r2SCAN+U ΔSCF, scaled to measurement gives Gd10Lu3Sc3O24 in R3 an estimated position of the lowest-energy 4f–5d absorption of trivalent cerium of 2.26 eV.
r2SCAN+U ΔSCF, scaled to measurement gives CaMgW₂O₈ in C2/m, no. 12 (remark: in a strongly distorted host) an estimated position of the lowest-energy 4f–5d absorption of trivalent cerium of 3.54 eV.